Simulation summary

With r2SCAN+rVV10, we obtain for amorphous Si₀.₆₈B₀.₁₇Al₀.₀₉Ba₀.₀₆O₁.₂₉₄N₀.₃₄₄ (remark: a learned potential made the glass) a harmonic heat capacity (100 K) of 0.236 J/(g K), a harmonic heat capacity (150 K) of 0.370 J/(g K), a harmonic heat capacity (200 K) of 0.487 J/(g K), a harmonic heat capacity (250 K) of 0.587 J/(g K), a harmonic heat capacity (300 K) of 0.671 J/(g K) and a harmonic heat capacity (400 K) of 0.801 J/(g K). With r2SCAN+rVV10, we obtain for amorphous Si70Al16Zr14 oxynitride with 38% N (remark: a learned potential made the glass) a harmonic heat capacity (500 K) of 0.847 J/(g K) and a harmonic heat capacity (600 K) of 0.901 J/(g K). Calculations on amorphous Hf₀.₆Sc₀.₃Al₀.₁O₁.₀₇₅N₀.₄₈₃ with r2SCAN+rVV10 (remark: a learned potential made the glass) yield a harmonic heat capacity (100 K) of 0.130 J/(g K), a harmonic heat capacity (150 K) of 0.198 J/(g K), a harmonic heat capacity (200 K) of 0.252 J/(g K), a harmonic heat capacity (250 K) of 0.293 J/(g K), a harmonic heat capacity (300 K) of 0.323 J/(g K) and a harmonic heat capacity (400 K) of 0.362 J/(g K). Calculations on amorphous Al47Hf35Si18 oxide with r2SCAN+rVV10 (remark: a learned potential made the glass) yield a harmonic heat capacity (500 K) of 0.537 J/(g K) and a harmonic heat capacity (600 K) of 0.563 J/(g K).